Simulation summary

## Bi2Ba5O2 [P4/mmm, No. 123], neutral Va_Bi center (12-fold site), simulation box of 36 atoms
r²SCAN+rVV10 results
remark: doubtful: the moment doesn't fit the electron count, so bands are partly filled on this k-mesh
net spin magnetic moment per cell: 0.505 μ_B
maximum site-projected spin moment: 0.009 μ_B

## MnRuNiAl [F-43m], Fe substituting for Ru, 1 in 8
rVV10 results
substitution energy: 0.2 eV

## In3AlCu4La3 [R3m, No. 160]
PET-OMat-S (machine-learned potential) results
Hill shear modulus: 21.78 GPa
E_VRH: 58.98 GPa
Γ-point frequency of the computational cell's topmost phonon branch: 326.7 1/cm
La3Cu4Al4–La3Cu4In4 mixing energy (I-43m endmembers as reference): 2.887 meV atom⁻¹
VRH Poisson's ratio: 0.354
longitudinal sound speed in the polycrystalline material: 3.731 km s⁻¹

## Al2SiS [I-42d], Ni substituting for Al, 1 in 32
DFT-HSE06 results
calculated largest energy gap near the Fermi level: 1.581 eV
calculated occupied-unoccupied gap: 1.581 eV
net spin magnetic moment per cell: 1 μ_B
maximum site-projected spin moment: 0.900 μ_B